DD-PBE0 on HSE06 geometries run on Ge, S at a substitutional site complexed with the O interstitial (S_Ge–O_i), at the measured lattice, charge +1, spin 1/2, about C1 symmetry, nucleus: Ge with 4 Ge at 2.43 to 2.45 Å, 2.43 Å from the atom with the most spin (remark: rough, as it's sensitive to the k-mesh; the isotropic part lacks core polarization) finished: isotropic ⁷³Ge hyperfine constant = -8.12 MHz, ⁷³Ge dipolar hyperfine constant T (A∥ = a_iso + 2T) = -1.25 MHz